(101)-oriented tetragonal ordered Ba$_{0.5}$Sr$_{0.5}$TiO$_3$ surface (space group P4/mmm)
functional: DFT (r2SCAN)
E$_{surf}$: 1.22 J/m^2

L10 FePt (space group P4/mmm), u: 2.1, j: 0.82, double counting: fixed, bands: r2scan, kelvin: 600
functional: r2SCAN+DMFT at 600 K with U = 2.1 eV, J = 0.82 eV and a fixed double counting, paramagnetic
DMFT gap in the paramagnetic phase: 0.0 eV
maximum persistent local magnetic moment along one axis in the paramagnetic state (DMFT): 2.27 μB
max. local √⟨m_z²⟩ (DMFT): 2.70 μB

tetragonal Mn$_3$Pd (space group P-4m2)
functional: DFT (r2SCAN)
bulk modulus B$_0$: 106 GPa

sellaite (MgF$_2$), (100)-oriented surface
functional: r2SCAN+rVV10
E$_{surf}$: 1.01 J/m^2

monoclinic Ti$_3$CrC (space group P2$_1$/m)
functional: DFT (r2SCAN)
maximum atomic magnetic moment μ$_{max}$: 2.58 μB
μ_0M_s: 0.00 T
absolute DOS spin polarization at E$_F$: 0.00 %

rhombohedral CaMgCu$_2$As$_2$ (space group R-3m)
functional: DFT (r2SCAN)
enthalpy of formation: -0.70 eV atom⁻¹

(20-25)-oriented hexagonal TiTa$_2$W$_2$B$_4$C$_3$ surface (space group P-6m2)
functional: DFT-PBEsol
E$_{surf}$: 3.55 J/m^2

trigonal V$_{14}$Mo$_{31}$N$_{48}$ (space group P-31m)
functional: DFT (r2SCAN)
elastic shear modulus: 247.8 GPa
E: 601 GPa

inverse trirutile V$_2$WO$_6$
functional: r2SCAN+U
elastic shear modulus: 100 GPa
E: 261 GPa

monoclinic CoPdZrO$_6$ (space group P2/c)
functional: r2SCAN+U
maximum atomic magnetic moment μ$_{max}$: 0.99 μB
μ_0M_s: 0.00 T
ferromagnetic stabilization energy relative to the lowest competing magnetic order: -8 meV per magnetic atom

cubic Y$_3$ScP$_4$ (space group Pm-3m)
functional: DFT (r2SCAN)
bulk modulus B$_0$: 92 GPa

cubic perovskite SrTcO$_3$, j: 0.4, double counting: following, bands: pbesol, kelvin: 600
functional: PBEsol+DMFT at 600 K with J = 0.4 eV
share of the density of states projected onto magnetic ions at the poorer gap edge in dynamical mean-field theory (0 if there is no gap or a wide band sets it): 0.00 %

PdCu2Sb2 (space group P63/mmc)
functional: r2SCAN+rVV10
atomic volume: 18.3 Å³/atom

CuCoF3 (space group P-1)
functional: r2SCAN+U
remark: the magnetic order is undecided
magnetization M: 0.01 Bohr magnetons per atom

monoclinic Ba$_2$Sb (space group P2$_1$/c)
functional: r2SCAN+rVV10
theoretical density: 4.55 g cm⁻³
cohesive energy (E$_{coh}$): 3.49 eV atom⁻¹
measured: Ba2Sb (La2Sb type, I4/mmm): density = 5.23 g/cm³ (X-ray diffraction)

monoclinic BeB$_2$O$_4$ (space group Pc)
functional: DFT (r2SCAN)
theoretical density: 3.20 g cm⁻³
E$_{hull}$ (compound itself excluded from the hull): 37 meV per atom
cohesive energy (E$_{coh}$): 6.60 eV atom⁻¹

trigonal Sc$_2$GaTiO$_6$ (space group P31m)
functional: r2SCAN+U
atomic volume: 11.1 Å³/atom

Ba3Sc2Ir2O12 (space group Pn-3m)
functional: DFT (r2SCAN)
bulk modulus B$_0$: 156 GPa

hexagonal ScMgCF (space group P6$_3$mc)
functional: hybrid DFT (HSE06)
theoretical energy band gap: 2.79 eV

orthorhombic TiSi$_2$N$_4$ (space group Pnma)
functional: DFT (r2SCAN)
atomic volume: 11.3 Å³/atom

hexagonal Sc$_7$Pd$_3$H$_5$ (space group P6$_3$mc)
functional: DFT (r2SCAN)
remark: the magnetic order is undecided
maximum atomic magnetic moment μ$_{max}$: 0.10 μB
μ_0M_s: 0.06 T
absolute DOS spin polarization at E$_F$: 0.00 %

tetragonal ZnCoMn$_2$O$_4$ (space group I-42m)
functional: r2SCAN+U
bulk modulus B$_0$: 132 GPa

Co5Ge3 (space group C2/c)
functional: r2SCAN+DMFT at 600 K with a fixed double counting, paramagnetic
DMFT gap in the paramagnetic phase: 0.0 eV
max. local √⟨m_z²⟩ (DMFT): 1.44 μB
maximum persistent local magnetic moment along one axis in the paramagnetic state (DMFT): 0.36 μB

orthorhombic BiBeNiO$_4$ (space group Pnma)
functional: r2SCAN+U
maximum atomic magnetic moment μ$_{max}$: 1.03 μB
μ_0M_s: 0.14 T
ferromagnetic stabilization energy relative to the lowest competing magnetic order: 8.4 meV per magnetic atom

orthorhombic Co$_2$PtB (space group Cmcm)
functional: DFT (r2SCAN)
maximum atomic magnetic moment μ$_{max}$: 1.52 μB
μ_0M_s: 0.83 T
absolute DOS spin polarization at E$_F$: 44 %
ferromagnetic stabilization energy relative to the lowest competing magnetic order: 32 meV per magnetic atom

tetragonal PrZrCl$_7$ (space group P4$_2$/mmc)
functional: r2SCAN+rVV10
remark: 4f levels left out
theoretical energy band gap: 3.30 eV

cubic Pb$_2$AlOsO$_6$ (space group Fm-3m)
functional: DFT (r2SCAN)
atomic volume: 11.8 Å³/atom

monoclinic AgNbO$_4$ (space group P2/c)
functional: DFT (r2SCAN)
theoretical density: 6.01 g cm⁻³
E$_{hull}$ (compound itself excluded from the hull): 126 meV per atom
cohesive energy (E$_{coh}$): 5.07 eV atom⁻¹

tetragonal Zr(CN$_2$)$_2$ (space group P4/nbm)
functional: r2SCAN+rVV10
magnetization M: 0.00 Bohr magnetons per atom

hexagonal ZrTa$_2$C (space group P6$_3$/mmc), no spin
functional: DFT (r2SCAN)
atomic volume: 16.2 Å³/atom

orthorhombic V$_9$Fe$_4$B$_2$ (space group Cmmm)
functional: DFT (r2SCAN)
atomic volume: 11.8 Å³/atom

tetragonal Ga$_2$SiN$_3$ (space group I-4m2)
functional: DFT (r2SCAN)
magnetization M: 0.00 Bohr magnetons per atom